DFT results

When BiF8Na5 (C2/m) is calculated with SevenNet-0 (machine-learned potential), the GH is 11.07 GPa, the VRH-averaged elastic modulus E is 29.63 GPa, the νH is 0.338, the vL (polycrystal) is 3.626 km s⁻¹, the polycrystalline shear wave velocity is 1.793 km s⁻¹ and the elastic Debye temperature θD is 235.9 K.
When ordered PbS0.25Se0.25Te0.5 (R3m) is calculated with MACE-MPA-0 (machine-learned potential), the GH is 21.17 GPa, the VRH-averaged elastic modulus E is 54.25 GPa, the C11 is 68.16 GPa, the C12 is 24.37 GPa, the C13 is 32.04 GPa and the C33 is 58.93 GPa.
When Mo5Ti3 (Fmmm) is calculated with PET-MAD-S 1.6 (machine-learned potential), the GH is 54.82 GPa, the VRH-averaged elastic modulus E is 147.9 GPa, the νH is 0.349, the vL (polycrystal) is 5.379 km s⁻¹, the polycrystalline shear wave velocity is 2.591 km s⁻¹ and the elastic Debye temperature θD is 345.3 K.
We ran MACE-MPA-0+D3(BJ) (machine-learned potential) on Mg2Zn3S4Se (I-4m2) and found that its GH is 21.86 GPa, its VRH-averaged elastic modulus E is 59.11 GPa, its C11 is 109.4 GPa, its C12 is 31.42 GPa, its C13 is 57.81 GPa and its C33 is 86.58 GPa.
When Cu3AlGa2O6 (C2/m) is calculated with MACE-MPA-0 (machine-learned potential), the GH is 59.76 GPa, the VRH-averaged elastic modulus E is 157.2 GPa, the νH is 0.316, the vL (polycrystal) is 6.259 km s⁻¹, the polycrystalline shear wave velocity is 3.249 km s⁻¹ and the elastic Debye temperature θD is 485.7 K.
We ran PET-OMAD-S (machine-learned potential) on ordered BeSn0.5Si0.5P2 (I-4) and found that its GH is 52.36 GPa, its VRH-averaged elastic modulus E is 129.9 GPa, its C11 is 134.4 GPa, its C12 is 57.23 GPa, its C13 is 58.33 GPa and its C33 is 132.8 GPa.
When ScBiS2 (C2/c) is calculated with MACE-MPA-0 (machine-learned potential), the GH is 15.60 GPa, the VRH-averaged elastic modulus E is 42.90 GPa, the νH is 0.375, the vL (polycrystal) is 3.858 km s⁻¹, the polycrystalline shear wave velocity is 1.727 km s⁻¹ and the elastic Debye temperature θD is 197.7 K.
When LiOsPbTa (F-43m) is calculated with PET-OMat-S+D3(BJ) (machine-learned potential), the GH is 72.50 GPa, the VRH-averaged elastic modulus E is 191.4 GPa, the C11 is 242.6 GPa, the C12 is 144.2 GPa, the C44 is 94.03 GPa and the νH is 0.320.
We ran PET-OMat-S (machine-learned potential) on CdCo6In2Sc3 (C2/m) and found that its GH is 54.79 GPa, its VRH-averaged elastic modulus E is 143.4 GPa, its maximum phonon frequency at Γ (simulation cell) is 252.2 cm-1, its alloy formation enthalpy from the P4/mmm parent compounds ScCo2In and ScCo2Cd is 0.098 meV atom⁻¹, its νH is 0.308 and its vL (polycrystal) is 5.072 km s⁻¹.
We ran MACE-MPA-0 (machine-learned potential) on AuBaSi3 (I4mm) and found that its GH is 36.32 GPa, its VRH-averaged elastic modulus E is 93.37 GPa, its C11 is 110.7 GPa, its C12 is 52.21 GPa, its C13 is 48.47 GPa and its C33 is 135.0 GPa.
When AsBaBr2SbSr3 (Pm) is calculated with PET-MAD-S 1.6 (machine-learned potential), the GH is 16.53 GPa, the VRH-averaged elastic modulus E is 40.93 GPa, the maximum phonon frequency at Γ (simulation cell) is 160.3 cm-1, the alloy formation enthalpy from the P2/m parent compounds Sr4AsSbBr2 and Ba4AsSbBr2 is -0.558 meV atom⁻¹, the νH is 0.238 and the vL (polycrystal) is 3.343 km s⁻¹.
We ran PET-OMat-S (machine-learned potential) on ordered Si2.5Ge1.5C (Cm) and found that its GH is 69.89 GPa, its VRH-averaged elastic modulus E is 171.7 GPa, its νH is 0.228, its theoretical Vickers hardness (Hv, empirical model) is 10.55 GPa, its vL (polycrystal) is 7.144 km s⁻¹ and its polycrystalline shear wave velocity is 4.239 km s⁻¹.
We ran hybrid DFT (HSE06) on Se2TeZr3 (R32) and found that its GH is 73.35 GPa, its VRH-averaged elastic modulus E is 182.7 GPa, its maximum phonon frequency at Γ (simulation cell) is 251.8 cm-1, its alloy formation enthalpy from the P-6m2 parent compounds ZrTe and ZrSe is 49.50 meV atom⁻¹, its νH is 0.245 and its vL (polycrystal) is 5.449 km s⁻¹.
We ran DFT-PBEsol on Mg2O5Te (Cmcm) (remark: doubtful: two programs disagree under PBEsol) and found that its GH is 61.82 GPa, its VRH-averaged elastic modulus E is 159.1 GPa, its νH is 0.287, its polycrystalline shear wave velocity is 3.781 km s⁻¹ and its elastic Debye temperature θD is 543.9 K.
When Tl2SbBi (I-42d) is calculated with PET-MAD-S 1.6 (machine-learned potential), the GH is 12.96 GPa, the VRH-averaged elastic modulus E is 34.82 GPa, the C11 is 46.68 GPa, the C12 is 32.09 GPa, the C13 is 32.32 GPa and the C33 is 46.37 GPa.
We ran DFT (LDA) on Ge8PbSn3 (P3m1) and found that its GH is 36.32 GPa, its VRH-averaged elastic modulus E is 90.16 GPa, its C11 is 109.4 GPa, its C12 is 38.88 GPa, its C13 is 23.15 GPa and its C33 is 133.5 GPa.
We ran MACE-MPA-0 (machine-learned potential) on CdGeLi2Se2Te2 (Fmm2) and found that its GH is 11.55 GPa, its VRH-averaged elastic modulus E is 30.23 GPa, its νH is 0.308, its vL (polycrystal) is 3.071 km s⁻¹, its polycrystalline shear wave velocity is 1.617 km s⁻¹ and its elastic Debye temperature θD is 175.7 K.
We ran SevenNet-0 (machine-learned potential) on AlNbNi2 (P6_3/mmc) and found that its GH is 36.31 GPa, its VRH-averaged elastic modulus E is 102.2 GPa, its C11 is 239.1 GPa, its C12 is 152.8 GPa, its C13 is 147.9 GPa and its C33 is 275.8 GPa.
We ran SevenNet-l3i5 (machine-learned potential) on CRuVW (P-6m2) and found that its GH is 56.65 GPa, its VRH-averaged elastic modulus E is 159.1 GPa, its C11 is 340.7 GPa, its C12 is 217.5 GPa, its C13 is 244.2 GPa and its C33 is 437.6 GPa.
We ran PET-OMat-S (machine-learned potential) on CoH2Ti2 (I4/mmm) and found that its GH is 49.45 GPa, its VRH-averaged elastic modulus E is 133.9 GPa, its C11 is 213.4 GPa, its C12 is 98.04 GPa, its C13 is 130.6 GPa and its C33 is 238.7 GPa.
When CsLiCdTe2 (I-4m2) is calculated with PET-OMat-S (machine-learned potential), the GH is 9.23 GPa, the VRH-averaged elastic modulus E is 23.35 GPa, the C11 is 37.57 GPa, the C12 is 6.55 GPa, the C13 is 9.87 GPa and the C33 is 23.46 GPa.
When ordered Sc0.25Ga0.5Al0.25N (P3m1) is calculated with PET-OMat-S (machine-learned potential), the GH is 74.47 GPa, the VRH-averaged elastic modulus E is 193.1 GPa, the C11 is 284.8 GPa, the C12 is 104.4 GPa, the C13 is 88.17 GPa and the C33 is 293.9 GPa.
We ran MACE-MPA-0 (machine-learned potential) on Br6RbSnY (P312) and found that its GH is 4.63 GPa, its VRH-averaged elastic modulus E is 12.11 GPa, its C11 is 20.58 GPa, its C12 is 10.70 GPa, its C13 is 7.66 GPa and its C33 is 10.09 GPa.
When MoIr4Al5 (P4/mmm) is calculated with MACE-MPA-0 (machine-learned potential), the GH is 91.99 GPa, the VRH-averaged elastic modulus E is 243.6 GPa, the C11 is 329.4 GPa, the C12 is 199.6 GPa, the C13 is 183.6 GPa and the C33 is 291.9 GPa.